Computed values

At the r²SCAN level, NiAs-type CoSe [No. 194] shows an intraband plasma frequency of 5.37 eV, a root-mean-square Fermi velocity of 5.84 ×10⁵ m/s, a ρλ of 11.0 ×10⁻¹⁶ Ω m², a minimum plasma energy ħω_p of 4.69 eV, a ħω_p (max) of 6.52 eV and an electrical resistivity times electron mean free path (ρ·λ) for transport along the best axis of 7.34 ×10⁻¹⁶ Ω m². At the r²SCAN level, the Sc-Ir-Zn compound Sc₂IrZn [No. 123] shows an intraband plasma frequency of 3.99 eV, a root-mean-square Fermi velocity of 5.34 ×10⁵ m/s, a ρλ of 17.0 ×10⁻¹⁶ Ω m², a minimum plasma energy ħω_p of 3.64 eV, a ħω_p (max) of 4.62 eV and an electrical resistivity times electron mean free path (ρ·λ) for transport along the best axis of 13.3 ×10⁻¹⁶ Ω m². At the r²SCAN level, the La-Ni-Ga compound La₂NiGa₇ [No. 99] shows an intraband plasma frequency of 3.21 eV, a root-mean-square Fermi velocity of 6.31 ×10⁵ m/s, a ρλ of 33.3 ×10⁻¹⁶ Ω m², a minimum plasma energy ħω_p of 2.03 eV, a ħω_p (max) of 3.66 eV and an electrical resistivity times electron mean free path (ρ·λ) for transport along the best axis of 26.6 ×10⁻¹⁶ Ω m². At the r²SCAN level, the Ca-Mg-Cu compound CaMg₂Cu₉ [No. 194] shows an intraband plasma frequency of 5.15 eV, a root-mean-square Fermi velocity of 6.61 ×10⁵ m/s, a ρλ of 13.1 ×10⁻¹⁶ Ω m², a minimum plasma energy ħω_p of 4.47 eV, a ħω_p (max) of 6.28 eV and an electrical resistivity times electron mean free path (ρ·λ) for transport along the best axis of 9.71 ×10⁻¹⁶ Ω m². At the r²SCAN level, Ti4TaPt5 [P4/mmm] shows an intraband plasma frequency of 5.18 eV, a root-mean-square Fermi velocity of 5.31 ×10⁵ m/s, a ρλ of 10.3 ×10⁻¹⁶ Ω m², a minimum plasma energy ħω_p of 4.91 eV, a ħω_p (max) of 5.31 eV and an electrical resistivity times electron mean free path (ρ·λ) for transport along the best axis of 9.61 ×10⁻¹⁶ Ω m². According to r²SCAN, Ti₂S₃ (titanium sulfide) [No. 148] has an intraband plasma frequency of 2.64 eV, a root-mean-square Fermi velocity of 2.85 ×10⁵ m/s, a ρλ of 21.0 ×10⁻¹⁶ Ω m², a minimum plasma energy ħω_p of 1.27 eV, a ħω_p (max) of 3.11 eV and an electrical resistivity times electron mean free path (ρ·λ) for transport along the best axis of 15.5 ×10⁻¹⁶ Ω m². At the r²SCAN level, the Sr-Y-Ga compound SrYGa₃ [No. 63] shows an intraband plasma frequency of 3.14 eV, a root-mean-square Fermi velocity of 4.75 ×10⁵ m/s, a ρλ of 25.3 ×10⁻¹⁶ Ω m², a minimum plasma energy ħω_p of 1.67 eV, a ħω_p (max) of 3.82 eV and an electrical resistivity times electron mean free path (ρ·λ) for transport along the best axis of 17.8 ×10⁻¹⁶ Ω m². According to r²SCAN, Pt2Cu5B [Pbam] has an intraband plasma frequency of 5.94 eV, a root-mean-square Fermi velocity of 7.14 ×10⁵ m/s, a ρλ of 10.6 ×10⁻¹⁶ Ω m², a minimum plasma energy ħω_p of 5.39 eV, a ħω_p (max) of 6.22 eV and an electrical resistivity times electron mean free path (ρ·λ) for transport along the best axis of 9.66 ×10⁻¹⁶ Ω m². According to r²SCAN, the Cu-Zn-Ga compound CuZnGa [No. 62] has an intraband plasma frequency of 7.22 eV, a root-mean-square Fermi velocity of 10.4 ×10⁵ m/s, a ρλ of 10.2 ×10⁻¹⁶ Ω m², a minimum plasma energy ħω_p of 6.52 eV, a ħω_p (max) of 8.06 eV and an electrical resistivity times electron mean free path (ρ·λ) for transport along the best axis of 8.39 ×10⁻¹⁶ Ω m². According to r²SCAN, YRuSi₂ (yttrium ruthenium silicide) [No. 11] has an intraband plasma frequency of 3.79 eV, a root-mean-square Fermi velocity of 5.17 ×10⁵ m/s, a ρλ of 19.5 ×10⁻¹⁶ Ω m², a minimum plasma energy ħω_p of 2.89 eV, a ħω_p (max) of 4.26 eV and an electrical resistivity times electron mean free path (ρ·λ) for transport along the best axis of 16.0 ×10⁻¹⁶ Ω m². At the r²SCAN level, the Pd-Cu compound Pd₅Cu₇ [No. 12] shows an intraband plasma frequency of 5.84 eV, a root-mean-square Fermi velocity of 7.37 ×10⁵ m/s, a ρλ of 10.8 ×10⁻¹⁶ Ω m², a minimum plasma energy ħω_p of 5.27 eV, a ħω_p (max) of 6.49 eV and an electrical resistivity times electron mean free path (ρ·λ) for transport along the best axis of 8.24 ×10⁻¹⁶ Ω m². According to r²SCAN, the Pd-Pt-Sn compound PdPt₉Sn₂ [No. 123] has an intraband plasma frequency of 3.74 eV, a root-mean-square Fermi velocity of 2.92 ×10⁵ m/s, a ρλ of 11.5 ×10⁻¹⁶ Ω m², a minimum plasma energy ħω_p of 3.30 eV, a ħω_p (max) of 3.94 eV and an electrical resistivity times electron mean free path (ρ·λ) for transport along the best axis of 10.8 ×10⁻¹⁶ Ω m². According to r²SCAN, the Mg-Zn-Ga compound Mg₈ZnGa₂ [No. 71] has an intraband plasma frequency of 5.17 eV, a root-mean-square Fermi velocity of 8.06 ×10⁵ m/s, a ρλ of 15.8 ×10⁻¹⁶ Ω m², a minimum plasma energy ħω_p of 5.08 eV, a ħω_p (max) of 5.25 eV and an electrical resistivity times electron mean free path (ρ·λ) for transport along the best axis of 15.2 ×10⁻¹⁶ Ω m². At the r²SCAN level, YZr₄N₄ (yttrium zirconium nitride) [No. 87] shows an intraband plasma frequency of 4.07 eV, a root-mean-square Fermi velocity of 5.23 ×10⁵ m/s, a ρλ of 16.9 ×10⁻¹⁶ Ω m², a minimum plasma energy ħω_p of 3.63 eV, a ħω_p (max) of 4.84 eV and an electrical resistivity times electron mean free path (ρ·λ) for transport along the best axis of 13.9 ×10⁻¹⁶ Ω m². At the r²SCAN level, the Zr-V-Bi compound Zr₆VBi₂ [No. 189] shows an intraband plasma frequency of 1.50 eV, a root-mean-square Fermi velocity of 1.67 ×10⁵ m/s, a ρλ of 39.0 ×10⁻¹⁶ Ω m², a minimum plasma energy ħω_p of 1.29 eV, a ħω_p (max) of 1.87 eV and an electrical resistivity times electron mean free path (ρ·λ) for transport along the best axis of 26.6 ×10⁻¹⁶ Ω m². At the r²SCAN level, the Mg-Ag-In compound Mg₁₂AgIn₃ [No. 123] shows an intraband plasma frequency of 6.39 eV, a root-mean-square Fermi velocity of 9.71 ×10⁵ m/s, a ρλ of 12.2 ×10⁻¹⁶ Ω m², a minimum plasma energy ħω_p of 5.51 eV, a ħω_p (max) of 6.79 eV and an electrical resistivity times electron mean free path (ρ·λ) for transport along the best axis of 11.0 ×10⁻¹⁶ Ω m².